First-principles data

PBEsol+DMFT predicts that Pt on the Ni site (Pt_Ni) in elpasolite Rb2NaNiF6 (1 in 4) has a largest lasting moment of a d shell in the paramagnet of 2.860 μB and a largest instantaneous moment of a d shell of 2.882 μB.
PBEsol+DMFT predicts that Cr on the Ta site (Cr_Ta) in thoreaulite (Ta2SnO6) (1 in 8) has a largest lasting moment of a d shell in the paramagnet of 2.684 μB and a largest instantaneous moment of a d shell of 2.928 μB.
PBEsol+DMFT predicts that cubic Ta8Co15IrAl8 (F-43m, No. 216) has a largest lasting moment of a d shell in the paramagnet of 0.633 μB and a largest instantaneous moment of a d shell of 1.479 μB.
PBEsol+DMFT predicts that alpha-Zn3V2O8 has a largest lasting moment of a d shell in the paramagnet of 0.015 μB and a largest instantaneous moment of a d shell of 1.478 μB.
PBEsol+DMFT gives tetragonal CsRu2P2 (I4/mmm, No. 139) a largest lasting moment of a d shell in the paramagnet of 0.075 μB, a largest instantaneous moment of a d shell of 1.457 μB and a mass enhancement of the quasiparticles of 1.111.
PBEsol+DMFT gives a neutral Al-on-Nb antisite (site 3 of 3) in Nb3CrAl2C2 (P3m1) (32-atom cell) a largest lasting moment of a d shell in the paramagnet of 0.378 μB and a largest instantaneous moment of a d shell of 2.000 μB.
PBEsol+DMFT predicts that the (11-20) surface of trigonal Co2AgAl (P3m1, No. 156) (4.0 Å film) has a largest lasting moment of a d shell in the paramagnet of 1.702 μB and a largest instantaneous moment of a d shell of 1.901 μB.
PBEsol+DMFT predicts that cubic WPd12 (Im-3, No. 204) has a largest lasting moment of a d shell in the paramagnet of 0.034 μB, a largest instantaneous moment of a d shell of 0.709 μB and a mass enhancement of the quasiparticles of 1.078.
PBEsol+DMFT gives CuAl2-type FeGe2 a largest lasting moment of a d shell in the paramagnet of 0.934 μB and a largest instantaneous moment of a d shell of 1.893 μB.
PBEsol+DMFT predicts that tetragonal Ir2Ni (I4/mmm, No. 139) has a largest lasting moment of a d shell in the paramagnet of 0.113 μB, a largest instantaneous moment of a d shell of 1.060 μB and a mass enhancement of the quasiparticles of 1.172.
PBEsol+DMFT predicts that triclinic TiAlBr5Cl (P1, No. 1) has a largest lasting moment of a d shell in the paramagnet of 1.012 μB and a largest instantaneous moment of a d shell of 1.445 μB.
PBEsol+DMFT gives Mn on the Fe site (Mn_Fe) in D019 Fe3Ge (1 in 18) a largest lasting moment of a d shell in the paramagnet of 2.119 μB and a largest instantaneous moment of a d shell of 2.734 μB.
PBEsol+DMFT gives TiPt5P (P4/mmm) a largest lasting moment of a d shell in the paramagnet of 0.209 μB, a largest instantaneous moment of a d shell of 1.562 μB and a mass enhancement of the quasiparticles of 1.111.
PBEsol+DMFT predicts that As on the Si site (As_Si) in rhombohedral ZrCoSiGe (R3m, No. 160) (25% As) has a largest lasting moment of a d shell in the paramagnet of 0.122 μB and a largest instantaneous moment of a d shell of 1.335 μB.
PBEsol+DMFT predicts that Ta3Cr (P4/mmm) has a largest lasting moment of a d shell in the paramagnet of 0.380 μB, a largest instantaneous moment of a d shell of 1.919 μB and a mass enhancement of the quasiparticles of 1.148.
PBEsol+DMFT predicts that Ta substituting for Nb in Zr3NbC2N2 (R-3m) (1 in 4) has a largest lasting moment of a d shell in the paramagnet of 0.000 μB and a largest instantaneous moment of a d shell of 1.655 μB.